Calculated properties

Crystal & Space group & Functional & Result \\
\hline
hexagonal Sc$_{3}$Zr$_{3}$IrTe$_{2}$ & #189 & DFT-r2SCAN & plasma frequency 2.90 eV; Fermi velocity v$_{F}$ (rms) 3.24 ×10⁵ m/s; ρ$_{0λ}$ product 19.4 ×10⁻¹⁶ Ω m²; minimum plasma frequency 1.77 eV; Drude plasma energy (maximum over directions) 4.35 eV; resistivity × MFP along the best axis 8.74 ×10⁻¹⁶ Ω m² \\
monoclinic Cs$_{3}$PmBi$_{2}$Te$_{6}$ & #12 & r2SCAN+rVV10 & nearest-neighbour Bi–Te distance 3.16 Å; nearest-neighbour Pm–Te distance 3.18 Å; nearest-neighbour Cs–Te distance 3.78 Å \\